formula  space group  case  theory  remark  result
Ba2Au3P3  Immm  -  HSE06  -  formation energy -0.61 eV per atom
Cr2MnSiSe6  R3  -2% biaxial strain in the (0001) plane  MS-PBEl  -  largest spin moment on one atom 4.336 μB
GaBNSb  P3m1  at 1.5 GPa  rev-vdW-DF2  -  density of states within about 0.4 eV of the Fermi level 0.152 states/eV per atom
PtF4  I41md  -  BEEF-vdW  doubtful: the cell's symmetry or starting geometry may have kept it from a lower structure  electron effective mass 4.23 electron masses